Q: What does DFT (PBEsol) give for a (100)-oriented surface of Sc4YN5 (C2/m, monoclinic) (13.9 Å thin film)?
A: The VBM depth below vacuum is 3.85 eV.

Task: estimate the vdW-DF-cx result for neutral V_Se (next to 2 Bi and 1 Sb) in a sheet of BiSbSe2Te (20 atoms/cell).
Answer: VBM depth below vacuum 5.15 eV